r2SCAN gives Ca2MgMn2O2N2 (I4/mmm) a largest site-resolved magnetic moment of 3.59 μ_B, a μ0M of 0.00 T and a magnetic energy difference ΔE = E_other − EFM (lowest-energy other order) of -745 meV per magnetic atom.

r2SCAN predicts that Al4PdFe3 (No. 139) (remark: the magnetic order is undecided) has a largest site-resolved magnetic moment of 2.32 μ_B, a μ0M of 0.27 T, an absolute spin polarisation at the Fermi level of 68 % and a magnetic energy difference ΔE = E_other − EFM (lowest-energy other order) of -143.3 meV per magnetic atom.

r²SCAN+U gives Ti2GeO3 (No. 36) a largest site-resolved magnetic moment of 0.65 μ_B and a μ0M of 0.00 T.

r2SCAN predicts that Ru2ZrO6 (No. 14) has a largest site-resolved magnetic moment of 1.03 μ_B, a μ0M of 0.00 T, an absolute spin polarisation at the Fermi level of 0.00 % and a magnetic energy difference ΔE = E_other − EFM (lowest-energy other order) of -44 meV per magnetic atom.

r2SCAN gives HfCuY2O6 (No. 11) a largest site-resolved magnetic moment of 0.56 μ_B, a μ0M of 0.00 T and a magnetic energy difference ΔE = E_other − EFM (lowest-energy other order) of -108 meV per magnetic atom.

r²SCAN+U predicts that Ni2SrO4 (No. 2) (remark: the magnetic order is undecided) has a largest site-resolved magnetic moment of 1.00 μ_B, a μ0M of 0.00 T and a magnetic energy difference ΔE = E_other − EFM (lowest-energy other order) of -3 meV per magnetic atom.

r²SCAN+U+rVV10 predicts that Ni18O17(OH)2 (R-3m) has a largest site-resolved magnetic moment of 1.67 μ_B, a μ0M of 0.00 T and a magnetic energy difference ΔE = E_other − EFM (lowest-energy other order) of -106 meV per magnetic atom.

r²SCAN+rVV10 gives CoRu2S6 (P-3) (remark: the magnetic order is undecided) a largest site-resolved magnetic moment of 1.07 μ_B, a μ0M of 0.09 T, an absolute spin polarisation at the Fermi level of 95 % and a magnetic energy difference ΔE = E_other − EFM (lowest-energy other order) of 0.0 meV per magnetic atom.